DFT results

- PdNiSi (F-43m): DFT-PBE crystallographic density D_x 7.314 g/cc, mean nearest-neighbor separation 2.424 Å, a 5.598 Å, average Pd-site bond length (4 nearest neighbors) 2.424 Å
- BaPb3Al2Bi2O12 (I4mm): DFT-r2SCAN crystallographic density D_x 8.914 g/cc, mean nearest-neighbor separation 2.121 Å, a 5.732 Å, lattice constant c 16.13 Å, average Bi-site bond length (6 nearest neighbors) 2.067 Å
- CoAgB2 (Amm2): DFT-PBEsol crystallographic density D_x 7.986 g/cc, mean nearest-neighbor separation 1.918 Å, a 2.978 Å, b lattice parameter 3.038 Å, lattice constant c 8.659 Å, average distance from the Ag site to its first coordination shell 2.280 Å
- ordered MgMnSe0.5Te1.5 (P3m1): DFT-PBE (remark: not the ground state) crystallographic density D_x 5.267 g/cc, mean nearest-neighbor separation 2.877 Å, a 4.105 Å, lattice constant c 13.40 Å, average distance from the Mg site to its first coordination shell 2.976 Å
- alpha-Mg3Bi2: DFT-PBE crystallographic density D_x 5.694 g/cc, mean nearest-neighbor separation 2.993 Å, a 4.713 Å, lattice constant c 7.441 Å, average distance from the Mg site to its first coordination shell 3.058 Å; vs observed: density 5.94 g/cm³ (hexagonal), a = 4.666, c = 7.401 Å (D5_2 (La2O3 type))
- HfSi5Ge6 (Cm): DFT-r2SCAN crystallographic density D_x 4.955 g/cc, mean nearest-neighbor separation 2.408 Å, a 17.64 Å, b lattice parameter 3.943 Å, lattice constant c 7.616 Å, cell angle beta (conventional cell) 107.3 degrees
- rock-salt MgS (Fm-3m): DFT-PBEsol crystallographic density D_x 2.697 g/cc, mean nearest-neighbor separation 2.589 Å, a 5.178 Å, average S-site bond length (6 nearest neighbors) 2.589 Å; vs observed: density 2.7 g/cm³, a = 5.2 Å (cubic, 298 K)
- ordered CdTe0.75Se0.25 (Pm-3m): DFT-PBEsol crystallographic density D_x 7.278 g/cc, mean nearest-neighbor separation 2.962 Å, a 5.924 Å, average Cd-site bond length (6 nearest neighbors) 2.962 Å
- NiSnO3 (R-3): DFT-PBE crystallographic density D_x 6.509 g/cc, mean nearest-neighbor separation 2.067 Å, a 5.318 Å, lattice constant c 14.09 Å, average Sn-site bond length (6 nearest neighbors) 2.119 Å
- GaAlAs2 (P3m1): DFT (LDA) crystallographic density D_x 4.620 g/cc, mean nearest-neighbor separation 2.429 Å, a 3.960 Å, lattice constant c 6.524 Å, minimum pair distance r_min around Ga sites 2.431 Å
- Ga2AlP2Sb (P3m1): DFT-r2SCAN crystallographic density D_x 4.206 g/cc, mean nearest-neighbor separation 2.406 Å, a 4.017 Å, lattice constant c 9.893 Å, average P-site bond length (4 nearest neighbors) 2.413 Å
- Li3AuB4C4 (P2/m): DFT-PBE crystallographic density D_x 4.933 g/cc, mean nearest-neighbor separation 1.817 Å, a 4.790 Å, b lattice parameter 2.785 Å, lattice constant c 7.959 Å, cell angle beta (conventional cell) 101.5 degrees
- PbGe4Se2Te3 (I4mm): DFT-PBE crystallographic density D_x 6.048 g/cc, mean nearest-neighbor separation 2.778 Å, a 4.189 Å, lattice constant c 32.50 Å, average Pb-site bond length (5 nearest neighbors) 3.176 Å
- cubic perovskite CsCdF3 (Pm-3m), -2% biaxial strain parallel to (001): DFT-PBEsol crystallographic density D_x 5.815 g/cc, mean nearest-neighbor separation 2.381 Å, minimum first-shell coordination distance d_min of Cs 3.089 Å, d_max from Cs to its first coordination shell 3.145 Å, out-of-plane strain normal to (001) 1.509 %; vs observed: unstrained CsCdF3 (perovskite (cubic), Pm-3m): density 5.639 g/cm³ (298 K, X-ray)
- ZrSiO4 (P4/nbm): DFT-PBEsol crystallographic density D_x 5.239 g/cc, mean nearest-neighbor separation 1.759 Å, a 5.072 Å, lattice constant c 4.517 Å, average Si-site bond length (4 nearest neighbors) 1.671 Å; vs observed: ZrSiO4 (zircon (high), I41/amd): density 4.68 g/cm³
- AlSn (P63/mmc): DFT-PBE crystallographic density D_x 4.997 g/cc, mean nearest-neighbor separation 2.858 Å, a 4.486 Å, lattice constant c 5.555 Å, average Al-site bond length (8 nearest neighbors) 2.899 Å
- CaAl2HfO6 (Imm2): DFT-PBE crystallographic density D_x 5.998 g/cc, mean nearest-neighbor separation 1.951 Å, a 5.271 Å, b lattice parameter 7.495 Å, lattice constant c 5.165 Å, average Ca-site bond length (12 nearest neighbors) 2.662 Å
- TiTaMoAl (F-43m): DFT-PBE crystallographic density D_x 8.866 g/cc, mean nearest-neighbor separation 2.776 Å, a 6.411 Å, average Ta-site bond length (8 nearest neighbors) 2.776 Å
- Pb5Si3C2 (Cm): DFT-r2SCAN crystallographic density D_x 8.026 g/cc, mean nearest-neighbor separation 2.355 Å, a 21.26 Å, b lattice parameter 3.246 Å, lattice constant c 6.862 Å, cell angle beta (conventional cell) 90.41 degrees
- Ta2CrC3 (P-3m1): DFT-PBEsol crystallographic density D_x 12.24 g/cc, mean nearest-neighbor separation 2.147 Å, a 3.116 Å, lattice constant c 7.260 Å, average Cr-site bond length (6 nearest neighbors) 2.099 Å
- Sr2HfSnO6 (I4/m): DFT-PBE crystallographic density D_x 6.831 g/cc, mean nearest-neighbor separation 2.188 Å, a 5.769 Å, lattice constant c 8.304 Å, average Hf-site bond length (6 nearest neighbors) 2.077 Å
- NaAlO2 (Fd-3m): DFT-PBEsol crystallographic density D_x 2.147 g/cc, mean nearest-neighbor separation 2.121 Å, a 7.975 Å, average Na-site bond length (20 nearest neighbors) 3.365 Å; vs observed: NaAlO2 (Pna21): density 2.69 g/cm³
- GdYAl4 (F-43m): DFT-PBE crystallographic density D_x 4.786 g/cc, mean nearest-neighbor separation 2.950 Å, a 7.891 Å, average Gd-site bond length (16 nearest neighbors) 3.308 Å
- Y2O2Se (I4/mmm): DFT-PBEsol crystallographic density D_x 5.591 g/cc, mean nearest-neighbor separation 2.414 Å, a 3.789 Å, lattice constant c 11.95 Å, average Y-site bond length (4 nearest neighbors) 2.201 Å
- Hf3ZrO8 (P-1): DFT-r2SCAN crystallographic density D_x 9.370 g/cc, mean nearest-neighbor separation 2.059 Å, a 6.322 Å, b lattice parameter 6.323 Å, lattice constant c 7.166 Å
- InSbTe3 (C2/m): PBE+D3(BJ) crystallographic density D_x 6.673 g/cc, mean nearest-neighbor separation 2.976 Å, a 19.87 Å, b lattice parameter 4.287 Å, lattice constant c 7.304 Å, cell angle beta (conventional cell) 97.79 degrees
- PbSi5C3Ge3 (Cm): DFT-r2SCAN crystallographic density D_x 5.133 g/cc, mean nearest-neighbor separation 2.062 Å, a 20.01 Å, b lattice parameter 3.140 Å, lattice constant c 6.205 Å, cell angle beta (conventional cell) 93.56 degrees
- CdPbSeTe (R3m): DFT-r2SCAN crystallographic density D_x 5.961 g/cc, mean nearest-neighbor separation 2.826 Å, a 4.404 Å, lattice constant c 26.18 Å, average Pb-site bond length (4 nearest neighbors) 3.117 Å
- LiScTaS4 (P2/m): DFT-PBEsol crystallographic density D_x 4.656 g/cc, mean nearest-neighbor separation 2.479 Å, a 6.078 Å, b lattice parameter 3.472 Å, lattice constant c 6.365 Å, cell angle beta (conventional cell) 106.5 degrees
- vacancy-ordered double perovskite Cs2ZrI6, +1.6% biaxial strain parallel to (001): DFT-PBEsol crystallographic density D_x 4.785 g/cc, mean nearest-neighbor separation 3.119 Å, minimum first-shell coordination distance d_min of I 2.838 Å, d_max from I to its first coordination shell 2.854 Å, out-of-plane strain normal to (001) -1.710 %
- Ta3TiP4 (Pm-3m): DFT-PBE crystallographic density D_x 9.208 g/cc, mean nearest-neighbor separation 2.526 Å, a 5.051 Å, average P-site bond length (6 nearest neighbors) 2.526 Å
- austenite (Fe): DFT-PBE (remark: not the ground state) crystallographic density D_x 8.795 g/cc, mean nearest-neighbor separation 2.461 Å, a 3.481 Å, minimum pair distance r_min around Fe sites 2.461 Å; vs observed: density 7.65 g/cm³ (γ, fcc, high-temperature phase), a = 3.65 Å (fcc, phase stable above 912 C)